ordered ZnSi$_{0.5}$Ge$_{0.5}$P$_{1.5}$Sb$_{0.5}$ (space group P1) / PET-OMat-S (machine-learned potential) / formation energy per atom: -0.16 eV atom⁻¹
Mg$_3$RuRh$_2$Sn$_3$ (space group P$\bar{6}$2m), neutral magnesium self-interstitial ($\mathrm{Mg_{i}}$), 27-site supercell / GGA-PBEsol / DOS within ~0.4 eV of E$_F$: 0.440 states/eV per atom
Cs$_2$TcBr$_6$, (110) slab, ca. 11 Å thick, in the ordered crystal's own setting, outermost Br sites occupied by Cl / HSE (remark: doubtful: the run may have ended in a false, metastable or unconverged electronic or spin state) / DOS within ~0.2 eV of E$_F$: 0.552 states/eV per atom
CuAg$_3$Al$_3$ (space group R3) / r²SCAN / volumetric mass density: 7.156 g cm⁻³ / average distance from each atom to its closest neighbor: 2.649 Å / a-axis length: 7.436 Å / lattice constant c: 6.805 Å / Ag–neighbour distance averaged over the 12 closest atoms: 2.826 Å / Cu–neighbour distance averaged over the 12 closest atoms: 2.786 Å
TiTaNbMn$_3$ (space group I4/mmm) / GAM / magnetic moment: 0.12 μ_B/atom
copper(I) dicyanamide (CuC$_2$N$_3$) (space group Cmcm), substitutional tin on the copper site ($\mathrm{Sn_{Cu}}$), 1 out of 6 / HSE06+D3(BJ) (remark: doubtful) / calculated max. energy gap near E$_F$: 1.448 eV / total spin magnetic moment of the cell: 0.500 Bohr magnetons / maximum atom-resolved spin moment: 0.148 Bohr magnetons
TaNb$_4$CN$_4$ (space group I4mm) / HSE / calculated E$_{gap}$: 0.00 eV
RuIrCu$_2$Al$_8$ (space group P422), substitutional silver on the copper site ($\mathrm{Ag_{Cu}}$) (next to 8 Al and 2 Ru), 1 out of 8 / MS1 / DOS within ~0.4 eV of E$_F$: 0.431 states/eV per atom
SmRu$_3$B$_2$ (space group P6/mmm) / HSE / DOS within ~0.4 eV of E$_F$: 0.463 states/eV per atom / spin polarization near E$_F$: 32.21 % / maximum atom-resolved spin moment: 5.202 Bohr magnetons
Ti$_2$GaC MAX phase / MS-PBEl / DOS within ~0.4 eV of E$_F$: 0.362 states/eV per atom
Sn$_2$Si$_4$C$_3$Ge$_3$ (space group P1), neutral vacant carbon site ($\mathrm{Va_{C}}$) (next to 3 Si), 24-atom cell, chemical potentials of the pure elements / GGA-PBEsol (remark: doubtful: a reported test of magnetic order or of stability may not show what is said of it) / E$_f$: -1.13 eV
Zr$_6$C$_5$ (space group C2/m) / r²SCAN / DOS within ~0.4 eV of E$_F$: 0.250 states/eV per atom
Ni$_5$AsTe$_2$ (space group I4/mmm), 2D form, N = 2 layers / rVV10 / cleavage energy E$_{cl}$: 0.59 J/m²
Cs$_2$Ag$_2$CrTe$_4$ (space group C2/m) / r²SCAN / DOS within ~0.4 eV of E$_F$: 0.410 states/eV per atom / spin polarization near E$_F$: 14.24 % / maximum atom-resolved spin moment: 3.411 Bohr magnetons
Rb$_2$LiRhH$_6$ (space group P$\bar{3}$m1) / HISS / calculated E$_{gap}$: 5.14 eV
Ni$_6$ZnGa$_8$(10$\bar{1}$1) surface (space group R$\bar{3}$), film thickness 11.1 Å / MACE-MPA-0 (machine-learned potential) / γ$_{surf}$: 1.36 J/m²
Mg$_2$Pd$_3$Cu$_3$ (space group Pmmm), neutral copper antisite on the magnesium site ($\mathrm{Cu_{Mg}}$), 32-site supercell / r2SCAN+D3(BJ)-ATM / DOS within ~0.4 eV of E$_F$: 0.264 states/eV per atom
CoPd (space group P$\bar{6}$m2) / PBEsol+DMFT / largest long-lived d-shell local moment in the paramagnetic state: 1.668 Bohr magnetons / instantaneous d-shell moment (maximum over sites): 1.904 Bohr magnetons / mass enhancement m*/m: 4.463
Ba$_2$LaTaO$_6$ (space group R$\bar{3}$), substitutional antimony on the tantalum site ($\mathrm{Sb_{Ta}}$), 1 out of 4 / HSE / calculated max. energy gap near E$_F$: 5.247 eV / calculated occupied-unoccupied gap: 5.247 eV
ScCrO3 (space group Pnma), (001) surface, 5.0 Å film / HSE (remark: not the ground state) / magnetic moment: 0.60 μ_B/atom
ordered Ba$_{0.5}$Ca$_{0.5}$Pd$_5$ (space group Pmmm), neutral barium self-interstitial ($\mathrm{Ba_{i}}$), 24-atom cell, chemical potentials of the pure elements / r²SCAN (remark: doubtful: two programs disagree under PBEsol) / E$_f$: 1.79 eV
Mg$_3$Cd$_2$ZnSe$_6$ (space group P3m1), neutral vacant magnesium site ($\mathrm{Va_{Mg}}$) (site 1 of 3), 48-atom cell, chemical potentials of the pure elements / HSE (remark: doubtful: it includes the strain energy of another functional's geometry) / E$_f$: 5.57 eV
NaBaAgSnS$_4$ (space group I$\bar{4}$), neutral vacant barium site ($\mathrm{Va_{Ba}}$), 32-atom cell, chemical potentials of the pure elements / HSE (remark: doubtful: it includes the strain energy of another functional's geometry) / E$_f$: 7.04 eV
TaSnSe$_4$ (space group C2/m), 2D form, N = 2 layers / vdW-DF-C09 / DOS within ~0.2 eV of E$_F$: 0.423 states/eV per atom